Calculated properties

| compound | symmetry | theory | remark | ΔE_mix vs. P3221 Se and P3221 S [meV atom⁻¹] |
|---|---|---|---|---|
| triclinic Se5S4 | P1 | PBE+D3 | doubtful: it includes the strain energy of another functional's geometry | 44.33 |
| monoclinic Se2S | C2 | PET-OMAD-S+D3(BJ) (machine-learned potential) | doubtful: the cell and its end members may not have kept one structure | 24.69 |